{"compound": "Mg2PI", "space_group": "R-3m", "method": "r²SCAN", "net magnetic moment μ [μB per atom]": 0.0}
{"compound": "BeCa₂N₂", "space_group": "I4/mmm, #139", "method": "r²SCAN", "net magnetic moment μ [μB per atom]": 0.0}
{"compound": "In₃LiMg₂", "space_group": "Pmma, #51", "method": "r²SCAN", "net magnetic moment μ [μB per atom]": 0.0}
{"compound": "bismuth tantalate (BiTaO₄)", "space_group": "P2₁, #4", "method": "r2SCAN+D3", "net magnetic moment μ [μB per atom]": 0.0}
{"compound": "PdYb", "space_group": "P2₁3, #198", "method": "r2SCAN+rVV10", "remark": "the magnetic order is undecided", "net magnetic moment μ [μB per atom]": 0.0}
{"compound": "CaF₆GdNa", "space_group": "P3, #143", "method": "r²SCAN", "remark": "the magnetic order is undecided", "net magnetic moment μ [μB per atom]": 0.0}
{"compound": "PSiTc", "space_group": "Cm, #8", "method": "r²SCAN", "net magnetic moment μ [μB per atom]": 0.0}
{"compound": "O₁₅Pb₅Ta₄", "space_group": "P3̄m1, #164", "method": "HSE06", "net magnetic moment μ [μB per atom]": 0.0}
{"compound": "BaSn₃", "space_group": "P6₃/mmc, #194", "method": "PBE", "net magnetic moment μ [μB per atom]": 0.0}
{"compound": "MgPt5Si", "space_group": "P4/mmm", "method": "r²SCAN", "net magnetic moment μ [μB per atom]": 0.0}
{"compound": "B₃Ca₃LaO₉", "space_group": "Ama2, #40", "method": "r²SCAN", "net magnetic moment μ [μB per atom]": 0.0}
{"compound": "MoNbSe", "space_group": "P4/nmm, #129", "method": "r2SCAN+D4", "net magnetic moment μ [μB per atom]": 0.0}
{"compound": "Ba₂N₃P", "space_group": "Cmcm, #63", "method": "r²SCAN", "net magnetic moment μ [μB per atom]": 0.0}
{"compound": "InS₄Ta₂", "space_group": "R3̄m, #166", "method": "r2SCAN+rVV10", "net magnetic moment μ [μB per atom]": 0.0}
{"compound": "K2Ti5C3O4", "space_group": "R-3m", "method": "r²SCAN", "net magnetic moment μ [μB per atom]": 0.0}
{"compound": "BiK", "space_group": "Pmma, #51", "method": "vdW-DF-cx", "net magnetic moment μ [μB per atom]": 0.0}
{"compound": "Hf3HF11", "space_group": "P1", "method": "r²SCAN", "net magnetic moment μ [μB per atom]": 0.0}
{"compound": "BiPbRh₄Sc₂", "space_group": "P4/mmm, #123", "method": "PBEsol", "net magnetic moment μ [μB per atom]": 0.0}
{"compound": "Cu2ThTe3", "space_group": "Cmcm", "method": "r2SCAN+rVV10", "net magnetic moment μ [μB per atom]": 0.0}
{"compound": "niobium nitride (NbN)", "space_group": "I4₁md, #109", "method": "r²SCAN", "net magnetic moment μ [μB per atom]": 0.0}
{"compound": "Cl₄In₄SeTe₃", "space_group": "Pm, #6", "method": "r2SCAN+rVV10", "net magnetic moment μ [μB per atom]": 0.0}
{"compound": "AlB₂NaO₅", "space_group": "P1, #1", "method": "r2SCAN+rVV10", "net magnetic moment μ [μB per atom]": 0.0}
{"compound": "Na2ZnSiSe4", "space_group": "I-42m", "method": "r2SCAN+rVV10", "net magnetic moment μ [μB per atom]": 0.0}
{"compound": "FeRbS₂", "space_group": "C2/c, #15", "method": "r2SCAN+rVV10", "net magnetic moment μ [μB per atom]": 0.0}